We ran r2SCAN+rVV10 on ClGdPo in P4/nmm, #129 and found that its field gradient Vzz (Cl) is 4.57 ×10²¹ V/m², its field gradient's asymmetry (Cl) is 0.00, its quadrupole coupling size (Cl) is 9.02 MHz and its highest NQR line (Cl) is 4.51 MHz.
We ran r²SCAN on InMg5Sc4 in C2/m, #12 and found that its magnetisation is 0.015 T and its spin polarisation at Fermi level is 8 %.